At the RPBE level, RuO2 (Pa-3) shows a site-resolved spin magnetic moment of Ru of 0.00 Bohr magnetons.
According to B3LYP, CsCl-type GaRu has a site-resolved spin magnetic moment of Ru of 0.00 Bohr magnetons.